DFT results

When BrCa4PSe2 (P2/m) is calculated with r2SCAN+rVV10 shifted to the HSE06 gap, the computed absorption onset relative to the band gap is 0.23 eV, the E_onset (direct absorption, α = 10/μm) is 3.13 eV, the optical absorption coefficient for vertical transitions at a wavelength of 589 nm is 1.6 per μm and the ideal PCE at 0.5 μm absorber thickness (direct transitions only) is 21.9 %.
We ran r2SCAN+rVV10 shifted to the HSE06 gap on Ba2GeSe4 (Ama2) and found that its E_onset (direct absorption, α = 1/μm) is 3.30 eV, its computed absorption onset relative to the band gap is 0.56 eV, its E_onset (direct absorption, α = 10/μm) is 3.46 eV, its optical absorption coefficient for vertical transitions at a wavelength of 589 nm is 0.00 per μm and its ideal PCE at 0.5 μm absorber thickness (direct transitions only) is 2.0 %.
We ran r2SCAN on BaMg5Al2 (Immm) and found that its ħω_p (intraband, unscreened) is 4.26 eV, its smallest principal Drude plasma energy ħω_p is 4.08 eV, its lowest plasmon energy is 10.59 eV, its LSPR quality factor −ε′/ε″ (λ = 633 nm) is 0.24, its absorptance averaged over the solar spectrum in the opaque limit is 36 % and its visible light transmission (VLT) through a 10 nm film is 16 %.
We ran r2SCAN+U shifted to the HSE06 gap on NiAl2O4 (Imma) and found that its long-wavelength index of refraction is 1.80, its ε∞ is 3.23, its n(589 nm) is 1.82, its static electronic birefringence is 0.008, its optical anisotropy Δn (589 nm) is 0.008 and its νd is 54. Experiment gives NiAl2O4 (Fd-3m) a refractive index of 1.875 (at 589 nm).
We ran r2SCAN on HfIr6Y5 (Cmmm) and found that its real permittivity ε′ at 633 nm is -7.5 and its dielectric loss factor ε″ at 633 nm wavelength is 11.
When ScVZn4 (F-43m) is calculated with r2SCAN, the ⟨q_Bader⟩(Sc) is 1.49 e, the ⟨q_Bader⟩(V) is 0.60 e and the ⟨q_Bader⟩(Zn) is -0.52 e.
When Ba2O2RuSe2 (C2/m) is calculated with r2SCAN, the electron effective mass along b is 0.51 m₀, the electron effective mass along a direction 13° from the reciprocal axis c* is 3.4 m₀ and the electron effective mass me* at 13° from a is 6.2 m₀.
We ran r2SCAN on Ag7Al5La (Imm2) and found that its optical absorption per unit volume of a small spherical particle in water between 400 and 700 nm is 16 μm²/μm³ and its optical absorption per unit volume of a small spherical particle in water between 700 and 1350 nm is 3.7 μm²/μm³.
When Pd7SnBi2P2 (I4/mmm) is calculated with r2SCAN, the average Bader volume of Pd is 18.1 Å³, the average Bader volume of Sn is 16.0 Å³, the average Bader volume of Bi is 26.0 Å³ and the average Bader volume of P is 17.6 Å³.
When Rb2TlCaCl5 (P4/mmm) is calculated with HSE06, the computed direct band gap is 4.52 eV, the computed Eg (with SOC) is 4.25 eV and the computed smallest direct gap including spin–orbit coupling (SOC) is 4.25 eV.
We ran r2SCAN on Au4Cu2GaSb (R-3m) and found that its density of states at the Fermi level is 0.30 per eV per atom.
We ran r2SCAN on SrPt4Sb6 (C2/c) and found that its average Bader volume of Sr is 20.3 Å³, its average Bader volume of Pt is 26.5 Å³ and its average Bader volume of Sb is 24.0 Å³.
When Y[B(OH)4](SO4)·2H2O (P-1) is calculated with r2SCAN+rVV10, the average Bader volume of Y is 11.9 Å³, the average Bader volume of H is 1.8 Å³, the average Bader volume of B is 1.1 Å³, the average Bader volume of S is 3.5 Å³ and the average Bader volume of O is 16.1 Å³.
When Li2CaThCl8 (P-1) is calculated with r2SCAN+rVV10, the electron occupation of the 6d subshell per thorium atom is 2.0, the electron occupation of the 5f subshell per thorium atom is 0.6, the centroid of the occupied Th 5f PDOS (E_VBM = 0) is -1.12 eV, the electron occupation of the 3p subshell per chlorine atom is 5.6 and the centroid of the occupied Cl 3p PDOS (E_VBM = 0) is -1.28 eV.
When As2Ga2Sr (P2/m) is calculated with r2SCAN, the shear modulus G is 40.7 GPa, the Young's modulus (Y) is 98.5 GPa, the Poisson's ratio ν is 0.21, the density ρ is 5.13 g cm⁻³, the bulk modulus (K) is 56.6 GPa and the universal anisotropic index is 0.64. Experimentally, it has a density of 5.175 g/cm³ (monoclinic, 200 K, X-ray density).
When CaAg2AlF8 (P2/m) is calculated with r2SCAN shifted to the HSE06 gap, the computed absorption onset relative to the band gap is 0.06 eV, the E_onset (direct absorption, α = 10/μm) is 1.01 eV, the optical absorption coefficient for vertical transitions at a wavelength of 589 nm is 0.40 per μm and the ideal PCE at 0.5 μm absorber thickness (direct transitions only) is 16.8 %.